Simulation summary

formula  space group  method  ratio of absorption cross-section to particle volume for a small sphere suspended in water at wavelengths of 400 to 700 nm [μm²/μm³]  ratio of absorption cross-section to particle volume for a small sphere suspended in water at wavelengths of 700 to 1350 nm [μm²/μm³]
Y2Al3Sn intermetallic  Pmm2, #25  r²SCAN  14  3.9